Simulation summary

We ran r²SCAN with spin–orbit coupling on Fe3InSnS2 [R-3m] and found that its orbital moments (spins along c, Fe) is 0.071 μB, its orbital moments (spins along c, Sn) is 0.002 μB, its orbital moments (spins along c, S) is -0.001 μB and its orbital moments (spins along a, In) is -0.007 μB.
We ran HSE06 on Ca<sub>2</sub>VWO<sub>6</sub> [I4/m, No. 87] and found that its calculated band gap is 1.14 eV.